Calculated properties

MoSTe (space group R3m)
functional: GW (G0W0 from PBE)
calculated band gap: 0.57 eV